DFT results

* orthorhombic MgZnO2 (Pmc2₁) doped with Sn at 3.12% of the Zn sites, i.e. 6.6×10²⁰ Sn per cm³, chemically ordered alloy, periodic neutral impurities, r2SCAN lattice of the undoped host, spin-orbit coupling neglected: TASK on r2SCAN geometries (remark: not checked against measurements) computed host bandgap before doping 3.782 eV, computed doped-supercell band gap (filled to empty bands, sampled k-points) 1.900 eV
* GaP:Ge (F-43m, N_Ge = 3.9×10²⁰ cm⁻³, 1.56% of Ga sites), non-SOC calculation, ordered array of neutral impurities, host at its undoped r2SCAN lattice constants: TASK on r2SCAN geometries (remark: not checked against measurements) computed host bandgap before doping 2.368 eV
* wurtzite CdS (P6₃mc) with an Al-for-Cd substitution of 6.25%, 1.2×10²¹ per cm³, periodic doping, neutral charge state, lattice vectors held at pristine r2SCAN+rVV10 values, SOC off: r²SCAN (remark: not checked against measurements) computed host bandgap before doping 1.659 eV
* Zn2SnO4 (P4122) with Sb on 6.25% of the Sn sites (7.7×10²⁰ cm⁻³), periodic array of neutral dopants, at the undoped r2SCAN lattice, no spin-orbit coupling: r²SCAN (remark: not checked against measurements) computed host bandgap before doping 2.006 eV
* As-substituted diamond (Fd-3m, As/(As+C) = 3.12%, As content 5.5×10²¹ cm⁻³), non-SOC calculation, ordered array of neutral impurities, host at its undoped r2SCAN lattice constants: TASK on r2SCAN geometries (remark: not checked against measurements) computed host bandgap before doping 4.302 eV
* MgZnO2 (Pmc21) with Mo on 3.12% of the Mg sites (6.6×10²⁰ cm⁻³), ordered alloy, periodic array of neutral dopants, at the undoped r2SCAN lattice, site symmetry 1, no spin-orbit coupling: LAK on r2SCAN geometries (remark: not checked against measurements) computed host bandgap before doping 2.854 eV
* Os-doped 2H-MoTe2 (P63/mmc) with 4.17% of Mo sites substituted (5.4×10²⁰ cm⁻³), bulk, supercell with neutral dopants, fixed undoped r2SCAN+rVV10 lattice, Wyckoff site symmetry mm2, spin-orbit coupling omitted: HSE06 on r2SCAN+rVV10 geometries (remark: not checked against measurements) computed host bandgap before doping 1.180 eV
* heavily sulfur-doped AlN (P63mc, 6.25% of the nitrogen replaced, 3.0×10²¹ dopant atoms/cm³), non-SOC calculation, ordered array of neutral impurities, host at its undoped r2SCAN lattice constants: HSE06 on r2SCAN geometries (remark: not checked against measurements) computed host bandgap before doping 5.584 eV
* GaP (space group F-43m) doped with Cd to 1.5×10²¹ cm⁻³ (6.25% substitution of Ga), non-SOC calculation, ordered array of neutral impurities, host at its undoped r2SCAN lattice constants: TASK on r2SCAN geometries (remark: not checked against measurements) computed host bandgap before doping 2.369 eV
* InGaZnO4 in the R3m structure with 11.1% Sb occupancy of the Ga positions (dopant density 1.4×10²¹ cm⁻³), crystal with separate Ga and Zn layers, neutral dopants in a periodic supercell, undoped r2SCAN lattice parameters, Cs site symmetry, without SOC: HSE06 on r2SCAN geometries (remark: not checked against measurements) computed host bandgap before doping 2.995 eV
* GaN (P63mc) with B on 2.78% of the Ga sites (1.2×10²¹ cm⁻³), periodic array of neutral dopants, at the undoped r2SCAN lattice, no spin-orbit coupling: TASK on r2SCAN geometries (remark: not checked against measurements) computed host bandgap before doping 2.987 eV, computed doped-supercell band gap (filled to empty bands, sampled k-points) 2.921 eV
* wurtzite CdSe, space group P6₃mc (No. 186), doped with I at 2.78% of the Se sites (4.9×10^20 cm^-3), periodic doping, neutral charge state, lattice vectors held at pristine r2SCAN+rVV10 values, SOC off: r²SCAN (remark: not checked against measurements) computed host bandgap before doping 1.120 eV